ordered Cd0.5Hg0.25Zn0.25S (space group No. 25) / WC / formation energy: -0.60 eV per atom
HfTi2Mo (space group Immm) / r2SCAN / formation energy: -0.06 eV per atom
chalcopyrite LiInSe2 (space group I-42d) / PBEsol / formation energy: -0.84 eV per atom
ordered MgBr0.5I1.5 (space group No. 6) / rVV10 / formation energy: -1.48 eV per atom
Sr2ZrPbO6 (space group No. 14) / SevenNet-0 (machine-learned potential) / formation energy: -2.51 eV per atom
RbLi2Sb (space group Amm2) / PBEsol / formation energy: -0.53 eV per atom
ordered ZnGe0.5Si0.5Sb2 (space group No. 82) / SCAN (remark: doubtful: it includes the strain energy of another functional's geometry) / formation energy: 0.02 eV per atom
Pb3Mg2S3Se2 (space group No. 160) / OFR2 / formation energy: -0.92 eV per atom
Na2AcLuS4 (space group P2/m) / rMS-RPBEl / formation energy: -1.78 eV per atom
Cs4RbCuO2Te (space group No. 123) / mBEEF / formation energy: -1.19 eV per atom
La3As2P (space group P-3m1) / HSE06 / formation energy: -1.81 eV per atom
α-VIr (space group Cmmm) / AM05 / formation energy: -0.52 eV per atom
ordered PbS0.125Se0.375Te0.5 (space group No. 166) / PBEsol / formation energy: -0.45 eV per atom
TiRhP (space group No. 216) / PET-OMat-S (machine-learned potential) / formation energy: -0.96 eV per atom
ZrAlC (space group No. 129) / HSE06 (remark: doubtful: it includes the strain energy of another functional's geometry) / formation energy: -0.63 eV per atom
CaGaH5 (space group F-43m) / MS2 (remark: doubtful: it includes the strain energy of another functional's geometry) / formation energy: -0.11 eV per atom
CuSiO3 (space group No. 51) / r²SCAN+rVV10 (remark: not the ground state) / formation energy: -2.10 eV per atom
Mg3Al2O6 (space group No. 160) / r²SCAN+D3(BJ)-ATM / formation energy: -3.02 eV per atom
Sr2CuAgP2 (space group No. 187) / r2SCAN / formation energy: -0.90 eV per atom
Ti2Zn2C (space group No. 166) / MACE-MPA-0 (machine-learned potential) / formation energy: -0.46 eV per atom
GaGe2Sb (space group I-42d) / PBEsol / formation energy: 0.03 eV per atom
KRbAg2ZrTe4 (space group No. 3) / AM05 (remark: doubtful: it includes the strain energy of another functional's geometry) / formation energy: -0.72 eV per atom
AlCoRuNi (space group No. 47) / HSE06 (remark: doubtful) / formation energy: -0.51 eV per atom
Cs2KRuH6 (space group Fm-3m) / HSE06 (remark: doubtful: the run may have ended in a false, metastable or unconverged electronic or spin state) / formation energy: -0.14 eV per atom